[HSE03] potassium gold bromide (KAuBr2) (P-3m1): theoretical Eg^dir = 2.025 eV
[TPSS] calcium strontium tin oxide (CaSrSn2O6) (P4/mmm), at 1.5 gigapascals (remark: doubtful): harmonic average of the effective mass of holes over crystal directions = 0.995 m0
[PET-MAD-S 1.6 (machine-learned potential)] zirconium tungsten carbide (ZrWC) (Fmmm): V/N = 13.2 Å3/atom
[MACE-MPA-0 (machine-learned potential)] tantalum niobium nitride (TaNbN2) (P3m1): bulk modulus K = 227 GPa
[PET-OMAD-S (machine-learned potential)] GeSiO4 (P2/c), -1% biaxial strain in the (001) plane: V/N = 8.3 Å3/atom
[SevenNet-0 (machine-learned potential)] KZnBi (P4/nmm): bulk modulus K = 19 GPa
[GW (G0W0@PBE)] cesium rubidium hydride (CsRbH2) (P4/mmm): theoretical band gap = 4.24 eV
[DFT-PBE] intermetallic PdCuAl4 (P4/mmm): density of electronic states g(E) within roughly 0.2 eV on either side of the Fermi level = 0.344 states/eV per atom
[rigid-ion Morse (force field)] magnesium zinc tin oxide (MgZnSnO4) (Imma), biaxially strained by +3% in the (001) plane: V/N = 11.7 Å3/atom
[DFT-PBEsol] Bi2RuTiO6 (R-3): V/N = 11.8 Å3/atom
[DFT-PBEsol] rubidium silver oxide (RbAgO) (P4/nmm), at the lattice parameters of RbKO: theoretical Eg^dir = 0.673 eV
[SevenNet-l3i5 (machine-learned potential)] SnSi3 (Fmm2), +0.75% biaxial strain in the (010) plane: E(ε) − E(0) = 0.943 meV per atom, average in-plane normal stress (+ tensile, − compressive) = 0.797 GPa
[GFN1-xTB (tight binding)] In6PAs5 (P3m1), biaxially strained by +2.4% in the (0001) plane: V/N = 28.5 Å3/atom
[DFT-PBE] Sn2Ge3C3 (Pm): avg. NN distance at the C site (4 neighbors) = 2.141 Å
[DFT (LDA)] Ca2AsH (P-6m2), at 6 gigapascals: harmonic average of the effective mass of holes over crystal directions = 0.951 m0
[PET-OMat-S (machine-learned potential)] lithium niobium oxide (LiNbO3) (P21/c), uniaxial ε_[010] = +3%, ε⊥ = 0: E(ε) − E(0) = 4.762 meV per atom, uniaxial stress (tension positive) = 3.888 GPa
[DFT-PBE] Sc3Co2PtSn3 (P-62m): formation enthalpy = -0.62 eV atom⁻¹
[DFT-PBE] NbPt2Se4Te2 (C2/m): density of electronic states g(E) within roughly 0.2 eV on either side of the Fermi level = 0.749 states/eV per atom
[DFT-r2SCAN] SnC (P63mc): theoretical band gap = 1.04 eV
[DFT-r2SCAN] NiAl7 (I4/mmm): lowest q = 0 optical phonon frequency ν_opt (minus sign if imaginary) = 91.81 1/cm
[MACE-MPA-0 (machine-learned potential)] VTe2, sheet, on the lattice of TaTe2: lowest q = 0 optical phonon frequency ν_opt (minus sign if imaginary) = 87.64 1/cm
[DFT (LDA)] wurtzite GaN, biaxially strained by +4.5% in the (0001) plane: E(ε) − E(0) = 57.23 meV per atom, average in-plane normal stress (+ tensile, − compressive) = 16.80 GPa
[DFT-HSE06] Sb2Se3, sheet: EA = 4.71 eV
[DFT-PBEsol] gallium indium antimonide (GaIn2Sb3) (Cc): V/N = 32.5 Å3/atom
[DFT-PBEsol] Cd2NiH4 (Cmmm): density of electronic states g(E) within roughly 0.4 eV on either side of the Fermi level = 0.109 states/eV per atom
[HSE03] strontium indium niobium oxide (Sr2InNbO6) (P4/mmm): theoretical band gap = 1.14 eV
[LDA (VWN)] hafnium carbide (Hf3C2) (P63/mmc), at 6 gigapascals: density of electronic states g(E) within roughly 0.2 eV on either side of the Fermi level = 0.259 states/eV per atom
[DFT-PBEsol] scandium indium aluminum nitride (ScInAl2N4) (P3m1), biaxially strained by -3% in the (10-10) plane: c = 10.31 Å, density ρ = 4.599 g cm⁻³, mean distance to the closest neighbouring atom = 1.940 Å, shortest In–neighbor distance in the first coordination shell = 2.067 Å, first-shell In bond distance (max.) = 2.177 Å, lattice strain perpendicular to the (10-10) planes = 2.739 %
[DFT-r2SCAN] CoAgAl2 (P4/mmm), +2% uniaxial strain along [001], other dimensions held: theoretical band gap = 0.00 eV
[DFT-PBEsol] HfSi4C5 (I-4): formation enthalpy = -0.14 eV atom⁻¹
[DFT-PBEsol] S3Br, 2D sheet: EA = 5.08 eV
[DFT-PBEsol] cuprite (Cu2O): bulk modulus K = 131 GPa; vs observed: bulk modulus = 110 GPa (cuprite, 300 K, adiabatic)